compound; symmetry; functional; average volume per atom [Å^3/atom]
Bi4Ge5BO17F; P1; r²SCANh; 14.3